With PBEsol, we obtain for HfS2 (hafnium disulfide) (Pbca) a lowest optical phonon frequency at Γ (imaginary shown as negative) of 53.55 cm-1. Calculations on wolframite-type gallium tantalate (P2/c) ((001) biaxial strain, ε = +1.2%) with r2SCAN yield a lowest optical phonon frequency at Γ (imaginary shown as negative) of 113.2 cm-1. With r2SCAN, we obtain for Al4 As3 Sb1 (Pmm2) (P = 3 GPa) a lowest optical phonon frequency at Γ (imaginary shown as negative) of 70.00 cm-1, an orientation-averaged phonon thermal conductivity at 300 K of 52.19 W m⁻¹ K⁻¹ and a directionally averaged lattice thermal conductivity at 300 K without isotope scattering of 52.91 W m⁻¹ K⁻¹. Calculations on As1 Ga4 N2 P1 (I-42m) with r2SCAN yield a lowest optical phonon frequency at Γ (imaginary shown as negative) of 119.2 cm-1, an orientation-averaged phonon thermal conductivity at 300 K of 26.08 W m⁻¹ K⁻¹, a κph(300 K) perpendicular to the c axis of 26.27 W m⁻¹ K⁻¹, a c-axis κ_lat at 300 K of 25.70 W m⁻¹ K⁻¹ and a directionally averaged lattice thermal conductivity at 300 K without isotope scattering of 26.54 W m⁻¹ K⁻¹.